First-principles data

ZrAu$_4$ intermetallic [I4/m] by DFT-HSE06 -> lowest zone-center optical phonon frequency (negative if imaginary) 76.79 cm-1
WMo2 [P-1], +1.5% biaxial strain in the (010) plane by DFT-r2SCAN -> lowest zone-center optical phonon frequency (negative if imaginary) 119.8 cm-1
BaSr$_2$Zn intermetallic [P4/mmm] by DFT-r2SCAN -> D(E) averaged from about 0.2 eV below to about 0.2 eV above E$_F$ 1.105 states/eV per atom, Fermi velocity averaged over the Fermi surface 3.120 10⁵ m/s, Drude ħω_p (rms average over x, y and z) 2.957 eV, intraband plasma frequency ω$_p$ (E ∥ ab) 2.874 eV, intraband plasma energy for polarisation parallel to the c axis 3.116 eV, direction-averaged ρλ 22.79 10⁻¹⁶ Ω m²
aluminum tin oxide AlSnO$_3$ [P-31m] by DFT-r2SCAN -> hole conductivity effective mass (directional harmonic mean) 0.537 m0
In5As4Sb [Imm2] by vdW-DF3-opt2 -> formation energy per atom -0.17 eV atom⁻¹
Pb4SnSTe4 [R-3m], +2% biaxial strain in the (10-10) plane by DFT-PBEsol -> volume per atom 31.9 Å³/atom
ordered Hf$_{0.5}$Zr$_{0.5}$Ni$_2$B$_2$ [Cmmm] by MACE-MPA-0 (machine-learned potential) -> formation energy per atom -0.66 eV atom⁻¹
Ti$_4$AsSiN$_2$ [P-6m2], lattice parameters set to Ti$_4$AuSiN$_2$ values by DFT-HSE06 -> calculated band gap 0.00 eV
TiAl [P-6m2] by DFT (LDA) (remark: without LO-TO splitting) -> top zone-centre optical mode 347 cm-1
cesium thallium chloride Cs$_4$TlCl$_5$ [I4] by DFT-r2SCAN (remark: without LO-TO splitting) -> top zone-centre optical mode 123 cm-1
yttrium platinum phosphide YPt$_3$P [P4mm], -3% biaxial (001) strain at constant perpendicular cell length by PET-MAD-S 1.6 (machine-learned potential) -> total energy per atom referenced to zero strain 35.17 meV atom⁻¹, average in-plane stress (tensile positive) -11.67 GPa
potassium thallium bromide KTlBr$_2$ [P4/mmm] by TASK -> calculated band gap 4.40 eV
Mo4Se5STe2 [P1] by r²SCAN+D3(BJ) -> volume per atom 21.5 Å³/atom
Cu$_3$AlNi$_2$ intermetallic [P3m1], lattice parameters set to Ru$_3$AlNi$_2$ values by HISS -> calculated band gap 0.00 eV
gold fluoride AuF$_2$ [Cmce] by vdW-DF2 -> lowest zone-center optical phonon frequency (negative if imaginary) 71.81 cm-1
P2Te3 [C2/m] by r²SCAN+D3(BJ) -> highest Γ-point phonon frequency of the simulation cell 313.0 cm-1